Calculated properties

Crystal  Space group  Functional  Remark  Result  measured
orthorhombic sodium tantalum oxide  Pnma, #62  PBE  -  density 6.91 g/cm³; energy above competing phases -90 meV/atom; cohesive energy 6.36 eV/atom  density 7.127 g/cm³ (single crystal)
CaMg4GeSb2  R-3m, #166  r2SCAN  -  volume 25.8 Å³ per atom  -
cubic perovskite rubidium calcium hydride  -  r2SCAN  -  shear modulus 20.7 GPa; Young's modulus 49 GPa  -
GdPd2Hg  Fm-3m, #225  r2SCAN  the magnetic order is undecided  net magnetic moment 0.00 μB per atom  -
CoSiF6  C2/m  r2SCAN+U  -  calculated least direct gap 4.12 eV  -
BaLaCuS3  Cmcm, #63  PBE  -  net magnetic moment 0.00 μB per atom  -
Cs3CdBr5  I4/mcm  r2SCAN+rVV10  -  density 4.31 g/cm³; energy above competing phases 12 meV/atom; cohesive energy 2.97 eV/atom  -
ZrPtGe  F-43m  r2SCAN  -  density 10.15 g/cm³; energy above competing phases -222 meV/atom; cohesive energy 6.21 eV/atom  -
Sc3Hf  P-6m2, #187  PBE  -  net magnetic moment 0.25 μB per atom  -
CsCuTe4  P212121, #19  HSE06  -  calculated least direct gap 1.64 eV  -
ThSbAs  P4/nmm, #129  PBE  -  calculated band gap 0.00 eV  -
ordered Mg0.75Zn0.25S  Cmmm, #65  r2SCANh  -  formation energy -1.45 eV per atom  -
Pb2HgCrO6  P21/m  r2SCAN  -  net magnetic moment 0.00 μB per atom  -
VCoBe2  I4/mmm, #139  r2SCAN  -  volume 9.8 Å³ per atom  -
MgP2O6 (magnesium metaphosphate)  I-42m, #121  PBE  -  volume 20.2 Å³ per atom  -
LiAlSiS4  I-4, #82  r2SCAN  -  volume 21.3 Å³ per atom  -